We ran the study of a defect (r2SCAN, along one configuration coordinate) on carbon at the nitrogen position (C_N) in α-Si3N4 and found that its defect's Huang-Rhys factor is 8.9 and its room-temperature width of the acceptor's emission band is 0.666 eV.

When germanium at the sulfur position (Ge_S) in Cd3HgS4 (P-43m, No. 215) is calculated with the study of a defect (r2SCAN+rVV10, along one configuration coordinate), the defect's Huang-Rhys factor is 68.2.

When phosphorus at the sulfur position (P_S) in Ga2Ag2SeS3 (C2, No. 5) is calculated with the study of a defect (r2SCAN, along one configuration coordinate), the defect's Huang-Rhys factor is 6.1 and the room-temperature width of the acceptor's emission band is 0.23 eV.

We ran the study of a defect (r2SCAN+rVV10, along one configuration coordinate) on As on Se's site in cinnabar-type HgSe (P3221) and found that its defect's Huang-Rhys factor is 22.7 and its room-temperature width of the acceptor's emission band is 0.28 eV.

When silicon at the vanadium position (Si_V) in V2BiLaO8 (I-4m2, No. 119) is calculated with the study of a defect (r2SCAN, along one configuration coordinate), the defect's Huang-Rhys factor is 26.7 and the room-temperature width of the acceptor's emission band is 0.743 eV.

When arsenic at the selenium position (As_Se) in guanajuatite (Bi2Se3) is calculated with the study of a defect (r2SCAN+rVV10, along one configuration coordinate), the defect's Huang-Rhys factor is 39.0 and the room-temperature width of the acceptor's emission band is 0.36 eV.

We ran the study of a defect (r2SCAN+rVV10, along one configuration coordinate) on nickel at the antimony position (Ni_Sb) in Sb4Se3S3 (Pmc21, No. 26) and found that its defect's Huang-Rhys factor is 54.5.

When niobium at the copper position (Nb_Cu) in AlInCu2Te4 (I-4, No. 82) is calculated with the study of a defect (r2SCAN+rVV10, along one configuration coordinate), the defect's Huang-Rhys factor is 229.1.

We ran the study of a defect (r2SCAN, along one configuration coordinate) on tin at the antimony position (Sn_Sb) in Pt3Zr3Sb4 (I-43d, No. 220) and found that its defect's Huang-Rhys factor is 6.5 and its room-temperature width of the acceptor's emission band is 0.19 eV.

When C on N's site in Zn(N3)2 (P21/c) is calculated with the study of a defect (r2SCAN+rVV10, along one configuration coordinate), the defect's Huang-Rhys factor is 11.6 and the room-temperature width of the acceptor's emission band is 0.55 eV.

When antimony at the tellurium position (Sb_Te) in B8 MgTe is calculated with the study of a defect (r2SCAN+rVV10, along one configuration coordinate), the defect's Huang-Rhys factor is 15.4 and the room-temperature width of the acceptor's emission band is 0.35 eV.

When phosphorus at the sulfur position (P_S) in N3SO2F (Cc, No. 9) is calculated with the study of a defect (r2SCAN+rVV10, along one configuration coordinate), the defect's Huang-Rhys factor is 6.5 and the room-temperature width of the acceptor's emission band is 0.526 eV.

We ran the study of a defect (r2SCAN+rVV10, along one configuration coordinate) on boron at the carbon position (B_C) in C6H12O (Pc, No. 7) and found that its defect's Huang-Rhys factor is 15.0 and its room-temperature width of the acceptor's emission band is 0.931 eV.

We ran the study of a defect (r2SCAN, along one configuration coordinate) on Zr on Nb's site in Nb2MoO8 (P1) and found that its defect's Huang-Rhys factor is 22.6 and its room-temperature width of the acceptor's emission band is 0.688 eV.

We ran the study of a defect (r2SCAN+rVV10, along one configuration coordinate) on lithium at the zinc position (Li_Zn) in Zn4MgTe5 (P3m1, No. 156) and found that its defect's Huang-Rhys factor is 19.7 and its room-temperature width of the acceptor's emission band is 0.40 eV.